DFT results

HfNbRu4Si4 (space group P4/mmm, #123) | PBEsol | theoretical energy band gap: 0.00 eV
ordered Mg0.25Cd0.5Hg0.25Se (space group Pmm2, #25), -3% uniaxial strain along [010] | PBE | theoretical energy band gap: 0.43 eV